Simulation summary

1. clean (110) facet of W, bis(diethylamino)silane adsorbed on a full inhibitor layer of butanethiol (bound by BuSH → C4H9* + S* + ½ H2; 2.7 per nm²), surface cell area 1.48 nm²: transition-state theory on rev-vdW-DF2//r²SCAN+rVV10 (remark: not checked against measurements; with estimated vibrations) kB T² d ln k_des/dT for molecular desorption at 250 °C 0.72 eV, 150 °C rate constant for desorption as the intact molecule, as log10(k/s⁻¹) 10.3, 250 °C rate constant for desorption as the intact molecule, as log10(k/s⁻¹) 12.0, 350 °C rate constant for desorption as the intact molecule, as log10(k/s⁻¹) 13.1
2. a-InGaZnO4 (cooling rate 3 K/ps), O atom (bonded to 4 In; 3.39 Å from the defect) at an O vacancy (charge 0; the missing O was bonded to 1 In, 1 Ga and 1 Zn; nearest metals Ga at 1.5 Å, Zn at 1.8 Å, In at 1.8 Å, In at 3.4 Å and Zn at 3.4 Å): DFT (r2SCAN) (remark: such values missed their lab check; a learned potential made the glass; the sign means little, as η is near 1) ¹⁷O NMR quadrupolar coupling parameter C_Q 1.84 MHz, ηQ 0.92
3. perovskite SrTiO3, (111) film clamped to the lattice of SrRuO3, space group R3c, pseudocubic axes a ≤ b ≤ c, single domain at 0 K and fixed strain: DFT-PBEsol (remark: the same calculation in r2SCAN+rVV10 missed its lab check; functionals disagree on whether it's polar; seems to include a switch that may be irreversible; the cell is polar, so this may be a frozen ferroelectric's response; r2SCAN+rVV10 missed a lab check of how strain shifts anatase's soft mode; omits the quantum motion that keeps real SrTiO3 non-polar) induced out-of-plane polarisation at a field of 1 MV/cm, in the softer sense 52.06 μC cm⁻², stored energy density U (E = 1 MV/cm, out of plane, softer polarity) 3.99 J/cm³
4. hydrogen–rubidium neutral-atom pair in isolation, lowest state found, φ defined by V(r) = (Z_1Z_2e²/4πε_0r)φ(r): scalar-relativistic r²SCAN (remark: not checked against measurements) φ(r = 0.05 Å) 0.670, φ(r = 0.07 Å) 0.588, φ(r = 0.1 Å) 0.494, φ(r = 0.125 Å) 0.431, φ(r = 0.15 Å) 0.376, φ(r = 0.2 Å) 0.289
5. SiH3N(CH3)2/Mo(111) adsorption system: detailed balance with unit sticking on RPBE//rev-vdW-DF2 (remark: the same calculation in rev-vdW-DF2 missed its lab check on binding energies; some starts fell apart, so it may be short-lived) log10 of the rate constant for desorption in s⁻¹ at 200 °C 5.6, log10 of the rate constant for desorption in s⁻¹ at 300 °C 7.7, log10 of the rate constant for desorption in s⁻¹ at 400 °C 9.2
6. ZnO (P63mc) with Zr on 6.25% of the Zn sites (2.6×10²¹ cm⁻³), periodic array of neutral dopants, at the undoped r2SCAN lattice, no spin-orbit coupling: TASK on r²SCAN geometries (remark: not checked against measurements) impurity scattering potential for electrons (rms matrix element times cell volume) at q = 0.60 Å⁻¹ and 1.05 eV from the conduction band edge 26 eV Å³
7. amorphous In-Ga-Zn-O (In:Ga:Zn = 3:1:2), O atom (bonded to 2 In and 1 Ga; 3.36 Å from the defect) at an O vacancy (charge 0; the missing O was bonded to 1 In, 1 Ga and 2 Zn; nearest metals In at 1.4 Å, Zn at 1.8 Å, Zn at 2.6 Å, Ga at 3.0 Å and Ga at 3.6 Å): LAK on r²SCAN geometries (remark: such values missed their lab check; a learned potential made the glass) ¹⁷O NMR quadrupolar coupling parameter C_Q 4.74 MHz
8. gas-phase reaction HfCl2(OH)2⁻ → HfCl(OH)2⁻ + Cl: ωB97M-V//ωB97X-D3(BJ) (remark: not checked against measurements) ΔE of dissociation at 0 K 4.80 eV
9. pseudomorphic Al0.25Ga0.75N on GaN(0001), Ga atom (bonded to 1 H at 1.83 Å and 4 N at 1.99 to 2.02 Å; bonded to the added H; 1.6 Å into the Al0.25Ga0.75N from the interface at the Ga face (0001) of GaN) at interstitial H (charge -1; 2.3 Å into the Al0.25Ga0.75N from the interface at the Ga face (0001) of GaN) in a stack: HSE06 ΔSCF (remark: atoms' shifts narrowly missed their lab check; one small model of the interface; the alloy is an ordered stand-in) Ga 2p binding energy shift with respect to the same atom without the defect -0.72 eV
10. elementary step CO2* → CO* + O* at the Al/Ir-terminated (110) surface of IrAl: RPBE//rev-vdW-DF2 (remark: the reactant is unbound in this method, so this means little) reaction barrier measured from the adsorbed reactant 0.17 eV
11. CdTe (space group F-43m, no. 216), pure-edge Lomer dislocation with b = a/2⟨110⟩, b = 1/2⟨110⟩, ξ ∥ ⟨110⟩, (001) glide plane, most favourable core geometry identified, periodic array of dipoles with cores spaced 23 Å: DFT (r2SCAN) (remark: not checked against measurements; the crystal between the cell's cores is strongly sheared) elastic energy prefactor Kb²/(4π) of the dislocation line 0.250 eV/Å, ΔV/L, averaged over the Cd and Te cores 2.6 Å³/Å
12. elementary step CH2NCH* + * → CHNCH* + H* on tetragonal MoSi2(112) with Si termination: r²SCAN+rVV10//rev-vdW-DF2 (remark: the same calculation in rev-vdW-DF2 missed its lab check; the surface itself rearranges; the barrier may be too low, as DFT didn't follow the whole path) reaction barrier measured from the adsorbed reactant 1.36 eV
13. short-circuited metal-insulator-metal stack (metal: Pt(111), insulator: wurtzite Ga0.67Sc0.33N(0001)), single-domain film of 8 cation layers, minority cations ordered in zigzag chains, sharp interfaces, fcc Pt electrodes strained to the film lattice: PBEsol with a finer k-mesh on r²SCAN+rVV10 geometries (remark: the same calculation in r2SCAN+rVV10 missed its lab check; includes any change in the interface's bonding) n-type Schottky barrier for P away from the electrode relative to P toward it -0.26 eV
14. gaseous Ni(EtCp)2: PBE0-D3(BJ) permanent electric dipole moment 0.51 D, E_HOMO -5.02 eV, calculated energy gap between the HOMO and LUMO 4.19 eV, zero-point vibrational energy 735.7 kJ mol⁻¹, standard molar entropy S°_m(298 K) 525 J/(mol K)
15. amorphous SiO2 with 4.1 OH/nm², reaction O-H* + SiMe3(NMe2) → O-SiMe3* + HNMe2 (SiMe3(NMe2) = (dimethylamino)trimethylsilane), surface cell area 1.45 nm²: optB88-vdW//r²SCAN+rVV10 (remark: r2SCAN+rVV10 missed its lab check on barriers; one patch of a glass that a learned potential made; the saddle may be that of another motion; the slab has a lower form) activation barrier relative to the adsorbed state 0.62 eV, transition-state energy relative to the separated reactants -0.68 eV
16. polar o-ZrO2 co-doped on the cation sublattice with Si (6.25%) and Ce (6.25%), stress-free, one Zr28Si2Ce2O64 SQS, monodomain, 1 = long axis, 3 = polarization direction with fluorite as the nonpolar reference: DFT-PBEsol (remark: not checked against measurements) piezoelectric coefficient d33 -3.1 pm/V, piezoelectric coefficient d31 -4.3 pm/V, piezoelectric coefficient d32 -3.8 pm/V, piezoelectric coefficient d15 -3.4 pm/V, piezoelectric coefficient d24 27.5 pm/V, substrate-clamped piezoelectric response d33,f along c -5.36 pm/V